Calculated properties

We ran DFT-HSE06 on a N atom occupying an O lattice site in InGaZnO4 (IGZO) in P2/m (Ga and Zn ordered in rows, charge +1, spin 1, on the O site with 2 Ga and 2 Zn at a mean 1.99 Å, about Cs symmetry, nucleus: Zn with 3 O at 1.95 to 1.97 Å and 1 N at 2.04 Å, 2.04 Å from the atom with the most spin, mean of 2 alike) (remark: this charge is never the stable one; the isotropic part lacks core polarization) and found that its ⁶⁷Zn HFC tensor eigenvalue of least magnitude is -9.61 MHz, its zinc-67 hyperfine interaction along the principal axis of intermediate coupling strength is -19.5 MHz and its largest-magnitude principal value of the ⁶⁷Zn hyperfine tensor is -23.8 MHz.
We ran DFT-HSE06 on a Zn vacancy in ZnO (zinc oxide) (charge +1, spin 3/2, about C3v symmetry, nucleus: Zn with 4 O at 1.91 to 2.00 Å, 3.29 Å from the atom with the most spin, mean of 3 alike) (remark: the isotropic part lacks core polarization) and found that its ⁶⁷Zn HFC tensor eigenvalue of least magnitude is -1.49 MHz, its zinc-67 hyperfine interaction along the principal axis of intermediate coupling strength is -1.68 MHz and its largest-magnitude principal value of the ⁶⁷Zn hyperfine tensor is -2.04 MHz.